ZrSc2 [C2/m] | r²SCAN | electrons per atom (filled shells, Sc 3d): 1.8 | band centre from the Fermi level (filled shells, Sc 3d): -0.96 eV | electrons per atom (filled shells, Zr 4d): 3.2 | band centre from the Fermi level (filled shells, Zr 4d): -1.06 eV
Ga4Cu3Sr2Ge [P-4m2] | r²SCAN | plasma frequency: 4.91 eV | rms Fermi velocity: 6.79 ×10⁵ m/s | resistivity times mean free path: 14.3 ×10⁻¹⁶ Ω m² | lowest plasma frequency: 3.44 eV | highest plasma frequency: 5.50 eV | resistivity times mean free path along best axis: 11.5 ×10⁻¹⁶ Ω m²
BaNd2Mn2O7 [I4/mmm] | r2SCAN+U | electrons per atom (filled shells, Ba 5p): 5.9 | band centre from the Fermi level (filled shells, Ba 5p): -12.35 eV | electrons per atom (filled shells, Nd 5d): 1.2 | band centre from the Fermi level (filled shells, Nd 5d): -4.42 eV | electrons per atom (filled shells, Mn 3d): 4.9 | band centre from the Fermi level (filled shells, Mn 3d): -4.51 eV
CrSrF4 [C2/c] | r2SCAN+U | quadrupole coupling size (Cr): 7.21 MHz | highest NQR line (Cr): 3.80 MHz